Zr₄V₂C₃ (P31m) was studied in PBEsol, where its volume per atom equals 15 Å³ per atom.
Within r2SCAN, Li2MgZnAs2 (P-4m2) is found to have a volume per atom of 18 Å³ per atom.